Calculated properties

formula & system & theory & remark & result \\
\hline
reaction Ru(CH2CHCHCH2)(PhEt)* → Ru(CH2CHCHCH)(PhEt)* + H* on Ru(0001) precovered with 7.5 H per nm² & 1.59 nm² cell, PhEt: ethylbenzene & rev-vdW-DF2 & the barrier may be far too high, as the path may not begin at the reactant's lowest pose & C-H distance in the transition state (breaking bond) 1.55 Å; magnitude of the transition state's imaginary frequency (rigid slab) 797 cm-1; net Bader charge on the adsorbate in the transition state -0.47 e; zero-point correction to the forward barrier -0.20 eV \\
CH$_{3}$N(ads) → CH$_{2}$N(ads) + H(ads) on the Mo(110) surface & - & rev-vdW-DF2 & - & C-H distance in the transition state (breaking bond) 1.56 Å; magnitude of the transition state's imaginary frequency (rigid slab) 942 cm-1; net Bader charge on the adsorbate in the transition state -1.02 e; zero-point correction to the forward barrier -0.13 eV \\
reaction Rh(EtCp)* + O* → Rh(cyclo[C(CHCH3)CHCHCHCH])* + OH* on Rh(211) & - & rev-vdW-DF2 & - & C-H distance in the transition state (breaking bond) 1.43 Å; H-O distance in the transition state (forming bond) 1.16 Å; magnitude of the transition state's imaginary frequency (rigid slab) 1106 cm-1; net Bader charge on the adsorbate in the transition state -0.34 e; zero-point correction to the forward barrier -0.12 eV \\
HCHO* → HCO* + H* on Ir(111) precovered with 13.6 F/nm² & 1.03 nm² cell & rev-vdW-DF2 & - & C-H distance in the transition state (breaking bond) 1.24 Å; magnitude of the transition state's imaginary frequency (rigid slab) 213 cm-1; net Bader charge on the adsorbate in the transition state 0.22 e; zero-point correction to the forward barrier -0.09 eV \\